Calculated properties

r2SCAN predicts that MoSiC2 in P63mc has a volume of 10.3 Å³/atom.